DFT results

formula, method, remark, log10(kd/s⁻¹) for desorption at 200 °C, log10(kd/s⁻¹) for desorption at 300 °C, log10(kd/s⁻¹) for desorption at 400 °C
Al(CH3)2Br on Al-terminated D0₂₃-ZrAl3(110), detailed balance with unit sticking on RPBE//rev-vdW-DF2, "the same calculation in rev-vdW-DF2 missed its lab check on binding energies; some starts fell apart, so it may be short-lived", 11.7, 12.7, 13.4
CH3CHCH2 adsorbed on the Rh(100) surface, detailed balance with unit sticking on rev-vdW-DF2, this method missed its lab check on binding energies, 2.0, 4.6, 6.4
AlCpI2 adsorbed on Al-terminated NiAl(100), detailed balance with unit sticking on rev-vdW-DF2, "this method missed its lab check on binding energies; an adsorbate's ring lies on the surface, and has nearly left its metal", -17.8, -11.3, -6.7
Al(C2H5)F2 on the Al/Ru-terminated (110) surface of RuAl, detailed balance with unit sticking on optB88-vdW//rev-vdW-DF2, the same calculation in rev-vdW-DF2 missed its lab check on binding energies, -0.2, 3.0, 5.2